compound  symmetry  theory  remark  hole effective mass (harmonic mean over directions) [m_0]
rhombohedral Bi$_{2}$LiKO$_{6}$  #155  GGA-PBEsol  doubtful: the gap is so narrow that the bands may be inverted  2.888